DFT results

Calculations on the reaction C5H13O3Si* + H* → C5H14O3Si at a full inhibitor layer of trimethoxy(propyl)silane (bound by Si(nPr)(OMe)3 + H* → SiC5H13O2* + CH4O; 2.0 per nm²) on a-TiO₂ with a surface OH coverage of 4.1 per nm² (A = 1.46 nm² per cell) with transition-state theory on ωB97M-V//r2SCAN+rVV10 (remark: r2SCAN+rVV10 missed its lab check on layers' densities and losses; one patch of a glass that a learned potential made; the loss may only thin the layer; with estimated vibrations) yield a log10(r_net / s⁻¹) per site at 150 °C, competing reactions neglected of -13.2, a log10(r_net / s⁻¹) per site at 250 °C, competing reactions neglected of -6.8, a log10(r_net / s⁻¹) per site at 350 °C, competing reactions neglected of -2.5 and a log10(r_net / s⁻¹) per site at 450 °C, competing reactions neglected of 0.5.

With transition-state theory on optB88-vdW//r2SCAN+rVV10, we obtain for the reaction MoO2Cl* + H2 → MoHOCl(OH)* on amorphous HfO2 with 6.7 OH per nm², carrying the product of O-H* + MoO2Cl2 → O-MoO2Cl* + HCl (1.19 nm² cell, gas at 10 Pa) (remark: not checked against measurements; a lower path may exist; one patch of a glass that a learned potential made; the product can fall back, so it assumes a further step that takes 1 s; with estimated vibrations) a log10(r_net / s⁻¹) per site at 150 °C, competing reactions neglected of -17.2, a log10(r_net / s⁻¹) per site at 250 °C, competing reactions neglected of -16.1, a log10(r_net / s⁻¹) per site at 350 °C, competing reactions neglected of -15.4 and a log10(r_net / s⁻¹) per site at 450 °C, competing reactions neglected of -14.9.